Simulation summary

r2SCAN+rVV10 gives a ruthenium-on-germanium substitution in trigonal GeBi4Te7 (P-3m1, no. 164) (1 out of 4) a unit-cell edge length a of 4.344 Å, a cell length c of 24.36 Å, an average of the 6 shortest interatomic distances from the doping site of 2.737 Å and a per-atom volume change ΔV/V0 of -0.948 %. r²SCAN predicts that an indium-on-tantalum substitution in trirutile-type NiTa2O6 (1 out of 8) has a substitutional energy of 7.50 eV. r²SCAN predicts that the (100) surface plane of stannite Cu2CdGeS4 (5.5 Å thin film) has a VBM depth below vacuum of 5.62 eV. HSE gives monoclinic CaPt2AuO6 (C2/m, no. 12) a N(E) within ~0.4 eV of EF of 0.188 states/eV per atom. r²SCAN gives a neutral rhodium-on-hafnium antisite in tetragonal YHf2Rh3 (P4/mmm, no. 123) (periodic cell with 24 atoms) a N(E) within ~0.4 eV of EF of 0.671 states/eV per atom. SevenNet-0 (machine-learned potential) gives a neutral Ga vacancy in Sc3Ga (Pm-3m) (32-atom cell, Sc-rich) a defect formation enthalpy ΔHf of 1.10 eV. PET-OMat-S (machine-learned potential) predicts that RuAgCu2 (P3m1) has a shear modulus (VRH average) of 52.93 GPa, an E_VRH of 142.6 GPa, an elastic modulus C11 of 256.2 GPa, an elastic modulus C12 of 143.8 GPa, an elastic modulus C13 of 93.19 GPa and an elastic modulus C33 of 234.6 GPa. HSE predicts that Fe5WSi4 (P4/mmm) (remark: doubtful: it includes the strain energy of another functional's geometry) has an E_f of 0.14 eV/atom. r²SCAN gives a bismuth-on-tin substitution in tetragonal CaSn2S3 (I4/mmm, no. 139) (1 out of 10) a calculated largest Eg near the Fermi energy of 0.352 eV and a calculated gap between the highest occupied and lowest unoccupied levels of 0.000 eV. HISS gives a chlorine-on-oxygen substitution (3-fold site) in rhombohedral NaNiAsO4 (R-3, no. 148) (1 out of 24) a calculated largest Eg near the Fermi energy of 2.390 eV, a calculated gap between the highest occupied and lowest unoccupied levels of 2.390 eV, a cell spin magnetic moment of 11 μB and a largest local magnetic moment (spin contribution) of 1.778 μB. GGA-PBEsol predicts that orthorhombic LaYNiCu (Amm2, no. 38) has a Debye temperature (elastic) of 204.0 K. PET-OMat-S (machine-learned potential) gives WV2O5N (Cm) (middle pair) a pair association energy (negative favors association) of 0.070 eV. r2SCAN+rVV10 predicts that orthorhombic La3MnRu5Sb6 (Cmm2, no. 35) (small pair separation) (remark: doubtful: it includes the strain energy of another functional's geometry) has a pair association energy (negative favors association) of 0.084 eV. PET-OMat-S (machine-learned potential) predicts that a selenium-on-arsenic substitution (site 3 of 3) in trigonal In8P4As3Sb (P3m1, no. 156) (1 out of 9) has a substitutional energy of -0.41 eV. MACE-MPA-0 (machine-learned potential) gives thortveitite-type In2Si2O7 a K0 of 143 GPa. revTPSS predicts that a titanium-on-zirconium substitution (site 1 of 2) in tetragonal ordered Hf0.2Zr0.8N (I4/mmm, no. 139) (dopant: Ti, 12.5%) has a N(E) within ~0.4 eV of EF of 0.339 states/eV per atom.